Computed values

| compound | symmetry | method | intensity reflection coefficient at 450 nm [%] | intensity reflection coefficient at 550 nm [%] | intensity reflection coefficient at 633 nm [%] | intensity reflection coefficient at 650 nm [%] |
|---|---|---|---|---|---|---|
| LaNiRhGe2 | P4/nmm | r2SCAN meta-GGA | 45 | 53 | 48 | 47 |
| Ti4Co5Ni | No. 123 | r2SCAN meta-GGA | 56 | 52 | 51 | 51 |